formula; symmetry; case; method; remark; 300 K Seebeck coefficient when doped to 1e+18 carriers per cubic centimeter [μV K⁻¹]; 300 K Seebeck coefficient when doped to 1e+19 carriers per cubic centimeter [μV K⁻¹]; 300 K Seebeck coefficient when doped to 1e+20 carriers per cubic centimeter [μV K⁻¹]; 300 K Seebeck coefficient when doped to 1e+21 carriers per cubic centimeter [μV K⁻¹]
cubic Nd2Pt2O7; No. 227; electron carriers; r2SCAN + SOC; The undoped crystal's own electrons and holes change the coefficient by 10 μV/K or more up to 10¹⁸ per cm³ at 900 K, and the second set's often at heavier doping and lower temperature too. Those values hang on the gap, and on giving electrons and holes the same relaxation time. r2SCAN usually makes a gap too narrow. In the DFT code and without spin-orbit coupling, HSE06 gives these bands a gap of 2.67 eV; -548; -351; -167; -46
laurionite-type barium hydroxide iodide; -; electron carriers; r2SCAN + SOC; -; -470; -278; -116; -38